Computed values

Nb3VGa2C2 [P3m1], (11-20)-oriented surface, 7.7 Å thick film
functional: DFT (LDA)
work function: 3.9 eV

MgCd4Hg3S8 [P3m1], neutral vacant Cd site (site 2 of 4), periodic cell with 48 atoms
functional: DFT-r2SCAN
remark: doubtful: the moment doesn't fit the electron count, so bands are partly filled on this k-mesh
net spin moment of the cell: 1.552 μB
largest spin moment on one atom: 0.234 μB

KMoPO5Cl [P4/nmm], (100) surface, 9.7 Å film
functional: HISS
ionization energy: 7.4 eV

In2SnSe [I-42d], (110) surface, 4.5 Å film
functional: WC
electron affinity: 3.6 eV